Computed values

Formula & Space group & System & Theory & Result \\
\hline
marcasite-type nickel diantimonide (101) surface & - & - & the study of adsorption in BEEF-vdW (on RPBE's structures) & σ_BEEF-vdW(ΔE_ads(H)) 0.16 eV; σ_BEEF-vdW(ΔE_ads(S)) 0.13 eV; BEEF-vdW ensemble standard deviation of E_ads(H) − E_ads(S) 0.11 eV \\
Ti5NbFe4 (001) surface & P4/mmm, No. 123 & - & the study of adsorption in BEEF-vdW (on RPBE's structures) & σ_BEEF-vdW(ΔE_ads(H)) 0.09 eV; σ(E_ads) of OH from the BEEF-vdW ensemble 0.24 eV; BEEF-vdW ensemble uncertainty in the adsorption energy difference between H and OH 0.15 eV \\
Ti2VMo2 (11-20) surface & R-3m, No. 166 & - & the study of adsorption in BEEF-vdW (on RPBE's structures) & σ_BEEF-vdW(ΔE_ads(H)) 0.06 eV \\
T2-phase Ta5GeB2 (001) surface & - & - & the study of adsorption in BEEF-vdW (on RPBE's structures) & σ_BEEF-vdW(ΔE_ads(H)) 0.08 eV \\
Ta3S4 & P63/m & (10-10) surface & the study of adsorption in BEEF-vdW (on RPBE's structures) & σ_BEEF-vdW(ΔE_ads(H)) 0.10 eV; σ(E_ads) of CO from the BEEF-vdW ensemble 0.19 eV; BEEF-vdW ensemble uncertainty in the adsorption energy difference between H and CO 0.15 eV \\
Li2Pd5Si & Cmcm & (001) surface, slab: large & the study of adsorption in BEEF-vdW (on RPBE's structures) & σ_BEEF-vdW(ΔE_ads(H)) 0.13 eV; σ_BEEF-vdW(ΔE_ads(S)) 0.21 eV; BEEF-vdW ensemble standard deviation of E_ads(H) − E_ads(S) 0.13 eV \\
Ti2Si & I4/mcm & (101) surface & the study of adsorption in BEEF-vdW (on RPBE's structures) & σ_BEEF-vdW(ΔE_ads(H)) 0.08 eV \\
V3AsO & Cmcm & (130) surface, slab: large & the study of adsorption in BEEF-vdW (on RPBE's structures) & σ_BEEF-vdW(ΔE_ads(H)) 0.10 eV \\
TiW3 (110) surface & Fm-3m, No. 225 & - & the study of adsorption in BEEF-vdW (on RPBE's structures) & σ_BEEF-vdW(ΔE_ads(H)) 0.05 eV \\
Fe2Al3 (001) surface & I4/mmm, No. 139 & - & the study of adsorption in BEEF-vdW (on RPBE's structures) & σ_BEEF-vdW(ΔE_ads(H)) 0.14 eV; σ_BEEF-vdW(ΔE_ads(N)) 0.29 eV; BEEF-vdW ensemble standard deviation of E_ads(H) − E_ads(N) 0.24 eV \\
Ni3Al7 (111) surface & Im-3m, No. 229 & - & the study of adsorption in BEEF-vdW (on RPBE's structures) & σ_BEEF-vdW(ΔE_ads(H)) 0.07 eV; σ(E_ads) of CO from the BEEF-vdW ensemble 0.12 eV; BEEF-vdW ensemble uncertainty in the adsorption energy difference between H and CO 0.11 eV \\
W2B & I4/mcm & (001) surface & the study of adsorption in BEEF-vdW (on RPBE's structures) & σ_BEEF-vdW(ΔE_ads(H)) 0.06 eV \\
rock-salt niobium monocarbide (100) surface & - & - & the study of adsorption in BEEF-vdW (on RPBE's structures) & σ_BEEF-vdW(ΔE_ads(H)) 0.09 eV; σ_BEEF-vdW(ΔE_ads(N)) 0.12 eV; BEEF-vdW ensemble standard deviation of E_ads(H) − E_ads(N) 0.07 eV \\
La4ZnTe3 (010) surface & Cmmm, No. 65 & - & the study of adsorption in BEEF-vdW (on RPBE's structures) & σ_BEEF-vdW(ΔE_ads(H)) 0.11 eV; σ_BEEF-vdW(ΔE_ads(S)) 0.22 eV; BEEF-vdW ensemble standard deviation of E_ads(H) − E_ads(S) 0.18 eV \\
Pt2NiGe (111) surface & Fmmm, No. 69 & - & the study of adsorption in BEEF-vdW (on RPBE's structures) & σ_BEEF-vdW(ΔE_ads(H)) 0.08 eV; σ(E_ads) of OOH from the BEEF-vdW ensemble 0.34 eV; BEEF-vdW ensemble uncertainty in the adsorption energy difference between H and OOH 0.34 eV \\
NdFe4P12 & Im-3 & (100) surface & the study of adsorption in BEEF-vdW (on RPBE's structures) & σ_BEEF-vdW(ΔE_ads(H)) 0.06 eV; σ(E_ads) of CO from the BEEF-vdW ensemble 0.12 eV; BEEF-vdW ensemble uncertainty in the adsorption energy difference between H and CO 0.12 eV \\
Ho3Pd7Si4 (112) surface & C2/m, No. 12 & - & the study of adsorption in BEEF-vdW (on RPBE's structures) & σ_BEEF-vdW(ΔE_ads(H)) 0.06 eV; σ_BEEF-vdW(ΔE_ads(O)) 0.29 eV; BEEF-vdW ensemble standard deviation of E_ads(H) − E_ads(O) 0.30 eV \\
ζ′-Ag2Ga (11-21) surface & - & slab: large & the study of adsorption in BEEF-vdW (on RPBE's structures) & σ_BEEF-vdW(ΔE_ads(H)) 0.12 eV; σ(E_ads) of CO from the BEEF-vdW ensemble 0.16 eV; BEEF-vdW ensemble uncertainty in the adsorption energy difference between H and CO 0.09 eV \\
ZnRu2O6 (10-10) surface & P321, No. 150 & - & the study of adsorption in BEEF-vdW (on RPBE's structures) & σ_BEEF-vdW(ΔE_ads(H)) 0.13 eV; σ_BEEF-vdW(ΔE_ads(S)) 0.32 eV; BEEF-vdW ensemble standard deviation of E_ads(H) − E_ads(S) 0.25 eV \\
MoAlB MAB phase (010) surface & - & - & the study of adsorption in BEEF-vdW (on RPBE's structures) & σ_BEEF-vdW(ΔE_ads(H)) 0.14 eV; σ(E_ads) of CO from the BEEF-vdW ensemble 0.30 eV; BEEF-vdW ensemble uncertainty in the adsorption energy difference between H and CO 0.25 eV \\
ordered Hf0.2Ti0.8Te2 (001) surface & C2/m, No. 12 & slab: large & the study of adsorption in BEEF-vdW (on RPBE's structures) & σ_BEEF-vdW(ΔE_ads(H)) 0.08 eV \\
Ni6ZnGa8 (0001) surface & R-3, No. 148 & slab: large & the study of adsorption in BEEF-vdW (on RPBE's structures) & σ_BEEF-vdW(ΔE_ads(H)) 0.08 eV; σ(E_ads) of CO from the BEEF-vdW ensemble 0.15 eV; BEEF-vdW ensemble uncertainty in the adsorption energy difference between H and CO 0.10 eV \\
C54 titanium disilicide (111) surface & Fddd, No. 70 & - & the study of adsorption in BEEF-vdW (on RPBE's structures) & σ_BEEF-vdW(ΔE_ads(H)) 0.06 eV; σ(E_ads) of CO from the BEEF-vdW ensemble 0.13 eV; BEEF-vdW ensemble uncertainty in the adsorption energy difference between H and CO 0.10 eV \\
CuSi (001) surface & Immm, No. 71 & - & the study of adsorption in BEEF-vdW (on RPBE's structures) & σ_BEEF-vdW(ΔE_ads(H)) 0.35 eV; σ_BEEF-vdW(ΔE_ads(S)) 0.09 eV; BEEF-vdW ensemble standard deviation of E_ads(H) − E_ads(S) 0.35 eV \\
TiNb5C5 (010) surface & C2/m, No. 12 & - & the study of adsorption in BEEF-vdW (on RPBE's structures) & σ_BEEF-vdW(ΔE_ads(H)) 0.08 eV; σ(E_ads) of OH from the BEEF-vdW ensemble 0.34 eV; BEEF-vdW ensemble uncertainty in the adsorption energy difference between H and OH 0.31 eV \\
PrCuGa2 & Cmmm & (131) surface & the study of adsorption in BEEF-vdW (on RPBE's structures) & σ_BEEF-vdW(ΔE_ads(H)) 0.06 eV; σ_BEEF-vdW(ΔE_ads(S)) 0.17 eV; BEEF-vdW ensemble standard deviation of E_ads(H) − E_ads(S) 0.14 eV \\
Hf3NiSi3 (001) surface & C2/m, No. 12 & - & the study of adsorption in BEEF-vdW (on RPBE's structures) & σ_BEEF-vdW(ΔE_ads(H)) 0.09 eV; σ(E_ads) of CO from the BEEF-vdW ensemble 0.18 eV; BEEF-vdW ensemble uncertainty in the adsorption energy difference between H and CO 0.11 eV \\
DyRhBi (11-21) surface & P-62m, No. 189 & - & the study of adsorption in BEEF-vdW (on RPBE's structures) & σ_BEEF-vdW(ΔE_ads(H)) 0.06 eV; σ(E_ads) of OOH from the BEEF-vdW ensemble 0.33 eV; BEEF-vdW ensemble uncertainty in the adsorption energy difference between H and OOH 0.31 eV \\
ordered Sn0.25Ge0.5Si0.25 (102) surface & I-42d, No. 122 & - & the study of adsorption in BEEF-vdW (on RPBE's structures) & σ_BEEF-vdW(ΔE_ads(H)) 0.09 eV \\
Co4GaGe3 (11-20) surface & R3, No. 146 & - & the study of adsorption in BEEF-vdW (on RPBE's structures) & σ_BEEF-vdW(ΔE_ads(H)) 0.09 eV; σ(E_ads) of CO from the BEEF-vdW ensemble 0.14 eV; BEEF-vdW ensemble uncertainty in the adsorption energy difference between H and CO 0.10 eV \\